Simulation summary

According to HISS, V_Ga near the a-SiO2/a-InGaZnO4 interface (2.6 Å from interface 1 on the amorphous InGaZnO4 side) (remark: one site in one model; the defect moves or rebonds away from this site; includes a wider rearrangement of the stack; an unsure charge correction; the same calculation in HSE06 missed its lab check) has a trap energy E_T − E_V for the +3/+2 transition, with respect to the a-InGaZnO4 valence band of 1.07 eV.